NaLiY2Te4 (sodium lithium yttrium telluride) in P2/m
functional: r2SCAN+rVV10 shifted to the HSE06 gap
index of refraction at 589 nm for light polarized perpendicular to the ab-plane: 2.82
n_b(589 nm): 3.09
refractive index along the a axis at 589 nm: 3.09

Na3VOS3 in Cmc2_1
functional: r2SCAN + SOC
r2SCAN band gap with spin-orbit coupling: 2.18 eV

Y2Ru2Si in C2/c
functional: r2SCAN meta-GGA
interband ε_2 at 3 eV: 17
interband ε_2 at 5 eV: 7.4

K2TlGaCl4 (potassium thallium gallium chloride) in P2/m
functional: r2SCAN+rVV10
E(VB) − E(VB−1): 0.08 eV

RbAgNpSe3 (rubidium silver neptunium selenide) in Cmcm
functional: r2SCAN+rVV10
electron effective mass along c: 2.5 m_0
m_e*[100]: 2.7 m_0

Y3Rh5B2 (yttrium rhodium boride) in P4/mbm
functional: r2SCAN meta-GGA
interband ε_2 at 0.5 eV: 50
interband ε_2 at 0.75 eV: 44
interband ε_2 at 1 eV: 31
interband ε_2 at 1.25 eV: 25
interband ε_2 at 1.5 eV: 22
interband ε_2 at 2 eV: 16

intermetallic Ca4MgZn5 in P4/mmm
functional: r2SCAN meta-GGA
(ρλ)_max (worst transport axis): 11.4 ×10⁻¹⁶ Ω m²

KTmMgBr6 (potassium thulium magnesium bromide) in P-31c
functional: r2SCAN+rVV10
electron effective mass in the ab plane: 1.4 m_0
electron effective mass along c: 7.2 m_0

YPu3O8 (yttrium plutonium oxide) in R-3m
functional: r2SCAN+U
(ρλ)_max (worst transport axis): 86.9 ×10⁻¹⁶ Ω m²
spin polarisation of the current: 100 %

NdPuN2I in P2_1/m
functional: r2SCAN meta-GGA
abs(m_s) on Pu (SOC, no 4f moments): 3.31 μB

Sr4Fe3O10 (strontium iron oxide) in P-1
functional: r2SCAN+U shifted to the HSE06 gap
refractive index at 589 nm for light polarized at 29° to b: 1.39
refractive index at 589 nm in a direction 30° from the a axis: 1.61
refractive index at 589 nm nearly normal to the ab plane: 2.56

intermetallic TiAuGa2 in Cmcm
functional: r2SCAN meta-GGA
density of electronic states at ε_F: 0.25 per eV per atom

Ra2BiTaO6 (radium bismuth tantalum oxide) in R-3
functional: r2SCAN shifted to the HSE06 gap + SOC
ordinary refractive index at 589 nm: 2.35
RI at 589 nm (along c): 2.34

VCoAl5 in P4/mmm
functional: r2SCAN meta-GGA
orbital-resolved DOS at E_F for V 3d (eV⁻¹ per V atom): 0.77
orbital-resolved DOS at E_F for Co 3d (eV⁻¹ per Co atom): 0.41
orbital-resolved DOS at E_F for Al 3p (eV⁻¹ per Al atom): 0.12

CaInSe2 (calcium indium selenide) in P4/mmm
functional: r2SCAN+rVV10
abs(C_Q) for In: 21.4 MHz
highest In NQR frequency: 3.56 MHz

intermetallic Sr2Pd4AgBi3 in P-4m2
functional: r2SCAN+rVV10
interband ε_2 at 3 eV: 8.2
interband ε_2 at 5 eV: 6.4

intermetallic NbVZn4 in F-43m
functional: r2SCAN meta-GGA
enthalpy of formation: -0.12 eV atom⁻¹

intermetallic AgAu4Ga2 in C2/m
functional: r2SCAN meta-GGA
atomic volume: 18.0 Å³ per atom

AgMnPtO6 (silver manganese platinum oxide) in C2/c
functional: r2SCAN meta-GGA
O 2p PDOS per atom integrated over occupied states: 4.8
mean energy of the filled oxygen 2p states measured from the Fermi level: -3.57 eV

Cs5Au3F (cesium gold fluoride) in I4/mcm
functional: r2SCAN meta-GGA
Cs 5p PDOS per atom integrated over occupied states: 6.0
mean energy of the filled cesium 5p states measured from the Fermi level: -10.74 eV
Au 5d PDOS per atom integrated over occupied states: 9.9
mean energy of the filled gold 5d states measured from the Fermi level: -4.26 eV
F 2p PDOS per atom integrated over occupied states: 5.8
mean energy of the filled fluorine 2p states measured from the Fermi level: -5.45 eV

Ba2W2N5 in C2/m
functional: r2SCAN meta-GGA
second-order elastic constant C44: 61.0 GPa
second-order elastic constant C55: 59.6 GPa
second-order elastic constant C66: 64.6 GPa
second-order elastic constant C15: -10.6 GPa
second-order elastic constant C25: 25.5 GPa
second-order elastic constant C35: -6.3 GPa

intermetallic HfV2Ga4 in I4/mmm
functional: r2SCAN meta-GGA
mean Bader charge on hafnium atoms: 1.43 e
mean Bader charge on vanadium atoms: 0.72 e
mean Bader charge on gallium atoms: -0.72 e

intermetallic TaRh2Au in Pmmn
functional: r2SCAN meta-GGA
optical dielectric constant (real part, 633 nm): 9.7
optical dielectric constant (imaginary part, 633 nm): 28

Cr4Co8Al3Ge (chromium cobalt aluminum germanide) in R-3m
functional: r2SCAN meta-GGA
plasma frequency: 2.14 eV
rms band velocity at the Fermi level: 2.14 ×10⁵ m/s
ρ_0 × λ: 24.0 ×10⁻¹⁶ Ω m²
lowest Drude plasma frequency: 2.07 eV
ħω_p (max): 2.18 eV
resistivity scaling figure of merit ρλ for the best axis: 23.3 ×10⁻¹⁶ Ω m²